r2SCAN gives La₄Ge₂Te (space group I4̄2d, tetragonal) a compression modulus of 47 GPa.

r2SCAN gives BaB₄O₆F₂ (space group Cc, monoclinic) a compression modulus of 37 GPa.

r2SCAN predicts that K2NiF4-type ZnK₂F₄ has a compression modulus of 53 GPa.

r²SCAN+rVV10 gives SnIn₄Se₈ (space group R3m, rhombohedral) a compression modulus of 48 GPa.

r²SCAN+rVV10 predicts that BSe (space group P3̄m1, trigonal) has a compression modulus of 49 GPa.

r2SCAN gives U₃K₂Te₄O₁₈ (space group P1̄, triclinic) a compression modulus of 42 GPa.

r2SCAN gives Sn₃Tb₅Li (space group P6₃/mcm, hexagonal) a compression modulus of 62 GPa.

r²SCAN+rVV10 predicts that C9H18ClN (space group P21) has a compression modulus of 13 GPa.

r2SCAN predicts that CuPt₂Ir (space group Cmmm, orthorhombic) has a compression modulus of 274 GPa.

r2SCAN gives RhNiLa₂B₂N₂ (space group P4̄m2, tetragonal) a compression modulus of 168 GPa.

r²SCAN+rVV10 predicts that C₁₄H₁₂B₂O₄ (space group P2₁/c, monoclinic) has a compression modulus of 24 GPa.

r²SCAN+U predicts that Ba2Mn3(SeO3)6 (space group P21/c) has a compression modulus of 48 GPa.